Calculated properties

[r2SCAN] oxygen vacancy (V_O) close to the interface between amorphous Al2O3 and amorphous In3GaZn2O8, 4.2 Å from interface 2 in a-In3GaZn2O8, coordinated by 3 In (remark: one site in one model; shallow levels aren't counted; the defect moves or rebonds away from this site; a lower structure may be missing): stable charge across the gap of amorphous In3GaZn2O8 = 2 e
[HSE06] oxygen vacancy (V_O) close to the interface between amorphous HfO2 and amorphous In3GaZn2O8, a-In3GaZn2O8 side, 0.7 Å from interface 2, local coordination 1 Hf + 3 In (remark: one site in one model; shallow levels aren't counted; a lower structure may be missing): stable charge across the gap of amorphous In3GaZn2O8 = 2 e